Calculated properties

| Compound | Space group | System | Method | Result |
|---|---|---|---|---|
| orthorhombic Cr2SiO4 (chromium(II) orthosilicate) | Fddd, no. 70 | uniaxially strained by +3% along [001] | DFT-PBE | longest Si bond length in the first coordination shell 1.651 Å; avg. transverse strain εT -1.334 % |
| trigonal MgCdZnS3 | P3m1, no. 156 | - | WC | average electron effective mass 0.17 m_e |